Calculated properties

Task: estimate the r²SCAN result for LaYO$_{3}$ (C2/m, no. 12) (remark: doubtful: the cell and its end members may not have kept one structure).
Answer: mixing energy relative to La$_{2}$O$_{3}$ and Y$_{2}$O$_{3}$ in the P-3m1 structure 28.33 meV per atom